DFT results

Calculations on an O atom (bonded to 3 Ga at 1.83 to 2.11 Å) in amorphous InGaZnO4 (a-InGaZnO4) (sample 1, generated by quenching, no defect introduced) with HSE06 on r2SCAN geometries (remark: such values missed their lab check; a learned potential made the glass) yield a ¹⁷O quadrupole coupling C_Q (eQV_zz/h) of 6.21 MHz.